{"compound": "PbMgSe2", "space_group": "R-3m", "system": "(11-20) surface, 4.1 Å thick", "method": "WC", "CBM depth below vacuum [eV]": 3.1}
{"compound": "zinc-blende SiGe", "space_group": "F-43m", "system": "(110) surface, H-passivated thin film, t = 4.0 Å", "method": "HSE06@PBE", "CBM depth below vacuum [eV]": 2.5}
{"compound": "4H-tin diselenide", "space_group": "P63mc", "system": "ultrathin sheet, layer count 5", "method": "HSE06@PBE", "remark": "doubtful", "CBM depth below vacuum [eV]": 5.3, "expt.": "SnSe2 (P-3m1): electron affinity 5.18 eV (n-type)"}
{"compound": "wurtzite beryllium oxide", "space_group": "P63mc", "system": "(11-20) surface, 10.8 Å thick", "method": "PBEsol", "CBM depth below vacuum [eV]": 1.3, "expt.": "BeO (P63mc): electron affinity 1.5 eV"}
{"compound": "zinc-blende InP", "space_group": "F-43m", "system": "(110) surface, 12.6 Å film", "method": "PBE", "CBM depth below vacuum [eV]": 4.2, "expt.": "electron affinity 4.38 eV (single crystal, (110) face, photoelectric threshold minus gap)"}
{"compound": "In2AlAsSb2", "space_group": "P3m1", "system": "(11-20) surface, 9.0 Å thick", "method": "PBE", "CBM depth below vacuum [eV]": 3.9}
{"compound": "ZrTiO4", "space_group": "C2/m", "system": "(100) surface, 18.2 Å film", "method": "PBEsol", "CBM depth below vacuum [eV]": 3.8}
{"compound": "HfSe2", "system": "sheet", "method": "HSE06", "CBM depth below vacuum [eV]": 4.8}
{"compound": "TiSiC2", "space_group": "P63mc", "system": "(11-20) surface, 4.8 Å thick", "method": "PW91", "CBM depth below vacuum [eV]": 4.0}
{"compound": "SnSiO4", "space_group": "Cmmm", "system": "(010) surface, 9.7 Å thick", "method": "HSE06@PBE", "CBM depth below vacuum [eV]": 5.2}
{"compound": "trirutile magnesium tantalate", "system": "(001) surface, 13.8 Å thick", "method": "HSE06@PBE", "CBM depth below vacuum [eV]": 4.1}
{"compound": "CdTeMoO6", "space_group": "P-421m", "system": "ultrathin sheet, layer count 2", "method": "HSE06@PBE", "CBM depth below vacuum [eV]": 4.4}
{"compound": "Tl3As5O9", "space_group": "P31m", "system": "ultrathin sheet, 1L nanosheet", "method": "PBE0@PBE", "remark": "doubtful", "CBM depth below vacuum [eV]": 4.7}
{"compound": "In2AlPAs2", "space_group": "Cm", "system": "(010) surface, 8.4 Å thick", "method": "PBE", "CBM depth below vacuum [eV]": 3.9}
{"compound": "orthorhombic magnesium silicon nitride", "system": "(100) surface, 13.2 Å thick", "method": "PBEsol", "CBM depth below vacuum [eV]": 2.6}
{"compound": "ScAlN2", "space_group": "R-3m", "system": "(11-20) surface, 4.5 Å thick", "method": "PBEsol", "CBM depth below vacuum [eV]": 3.5}
{"compound": "wurtzite magnesium telluride", "space_group": "P63mc", "system": "(10-10) surface, 16.0 Å thick", "method": "WC", "CBM depth below vacuum [eV]": 3.5}
{"compound": "o-hafnium oxide", "space_group": "Pca21", "system": "(100) surface, 5.2 Å thick", "method": "PBEsol", "CBM depth below vacuum [eV]": 3.4, "expt.": "HfO2 (phase not stated): electron affinity 2.7 eV"}
{"compound": "diamond cubic silicon", "space_group": "Fd-3m", "system": "(111) surface, H-passivated thin film, t = 18.8 Å", "method": "PBEsol", "CBM depth below vacuum [eV]": 4.0}
{"compound": "CdSnS2", "space_group": "R3m", "system": "sheet, 2 layers", "method": "r²SCAN+D3(BJ)", "remark": "doubtful", "CBM depth below vacuum [eV]": 4.4}
{"compound": "Cu2InAlO4", "space_group": "C2/m", "system": "(010) surface, 4.6 Å thick", "method": "vdW-DF-C09", "CBM depth below vacuum [eV]": 4.4}
{"compound": "InBAs2", "space_group": "R3m", "system": "(11-20) surface, 5.7 Å thick", "method": "LDA", "CBM depth below vacuum [eV]": 4.1}
{"compound": "alpha-quartz germanium dioxide", "space_group": "P3221", "system": "(0001) surface, 9.6 Å thick", "method": "r2SCAN", "CBM depth below vacuum [eV]": 4.8}
{"compound": "boron nitride", "space_group": "P-6m2", "system": "ultrathin sheet, 1L nanosheet", "method": "LDA", "CBM depth below vacuum [eV]": 1.6, "expt.": "BN (cubic, F-43m): electron affinity -0.3 eV"}